With HISS, we obtain for Nb$_{4}$TaMo$_{3}$ (space group P4/mmm, tetragonal) an electronic DOS in a window of about ±0.2 eV centered on the Fermi energy of 0.755 states/eV per atom.
Calculations on 10H-silicon carbide (space group P3m1, trigonal) (uniaxial strain ε = +0.5% along [0001]) with DFT-LDA yield an energy relative to the unstrained structure of 0.431 meV per atom and a uniaxial tensile stress (negative in compression) of 2.729 GPa.
Calculations on K2YScTe4 (space group P2/m) with DFT (PBEsol) yield a formation enthalpy of -1.31 eV atom⁻¹.
Calculations on ZrSe$_{5}$ (space group Cmcm, orthorhombic) with SCAN+rVV10 yield a formation enthalpy of -0.78 eV atom⁻¹.